DFT results

crystal, case, functional, remark, ⁷¹Ga quadrupolar coupling constant C_Q [MHz]
a-InGaZnO4 (cooling rate 270 K/ps), "Ga atom (bonded to 4 O; 2.76 Å from the defect) at interstitial H (charge -1; as H on metal; nearest metals Zn at 1.6 Å, Zn at 2.0 Å, In at 2.7 Å, Ga at 2.8 Å and Zn at 3.1 Å)", LAK on r2SCAN geometries, such values missed their lab check; a learned potential made the glass; usually not the lowest form at this charge; includes a lasting rearrangement of the glass, -16.4